Compound	Case	Theory	Remark	Adsorption energy for molecular (undissociated) adsorption, negative if favourable [eV]
methylated amorphous SiO2 (a model of SiOCH), with 2.8 Si-CH3 and 1.4 OH per nm²	SiH2I2 adsorbed, 1.45 nm² cell	optB88-vdW//r2SCAN+rVV10	not checked against measurements; one patch of a glass that a learned potential made; the slab may have a lower form	-0.78
bare W(110)	Mo(C6H6)2 adsorbed on a full inhibitor layer of bis(dimethylamino)dimethylsilane (bound by SiMe2(NMe2)2 → SiC4H12N* + C2H6N*; 1.3 per nm²), less one molecule per cell,, 1.48 nm² cell	rev-vdW-DF2//r2SCAN+rVV10	not checked against measurements; a structure isn't fully relaxed	-3.49
non-crystalline Si₃N₄ with 4.3 surface NH₂ and 4.3 surface NH per square nanometer	(cyclopentadienyl)tris(dimethylamido)zirconium adsorbed, surface cell area 1.16 nm²	HSE06-D3(BJ)//r2SCAN+rVV10	not checked against measurements; one patch of a glass that a learned potential made; the slab has a lower form	-1.22
bare Ru(0001)	phenylphosphonic acid adsorbed, 1.01 nm² cell	optB88-vdW//r2SCAN+rVV10	not checked against measurements	-3.03
amorphous Al2O3 with 7.2 OH per nm², carrying the product of Mo(cht)(CO)3 → Mo(cht)(CO)2* + CO	H2 adsorbed, surface cell area 1.11 nm²	HSE06-D3(BJ)//r2SCAN+rVV10	not checked against measurements; one patch of a glass that a learned potential made; the slab has a lower form	-0.15